First-principles data

## gaseous CrO2H(OiPr)⁻, doublet, anion of: hydrido(isopropoxo)dioxochromium
ωB97X-D3(BJ) results
Hirshfeld Nα − Nβ for the terminal H on the central Cr: -0.01
Hirshfeld ρ_spin(OiPr): 0.08